How well do first-principles methods describe Sm3MnAlS7 (P63)?

Lattice constant c. Calculations give 6.149 Å with DFT-PBE. Measurements give 6.1 Å.

Lattice constant a. Calculations give 9.874 Å with DFT-PBE. In the lab it is 9.791 Å.